Calculated properties

Compound & Symmetry & Case & Theory & Remark & Result \\
\hline
ZnInZr₆ & No. 200 & - & GGA-PBEsol & - & density of states within about 0.2 eV of the Fermi energy 0.648 states/eV per atom; G_VRH 59.91 GPa; polycrystalline Young's modulus (Hill) 151.4 GPa; elastic tensor component C11 215.5 GPa; elastic tensor component C12 52.29 GPa; elastic tensor component C44 48.63 GPa \\
Cd2Hg2ZnS5 & R3m & -1.5% biaxial strain in the (0001) plane & PET-OMAD-S (machine-learned potential) & without LO-TO splitting & highest-frequency Γ mode without LO–TO splitting 328 cm^-1 \\